AlInGa6P4As4 (P1); PBE+D3(BJ); average electron effective mass: 0.07 m_0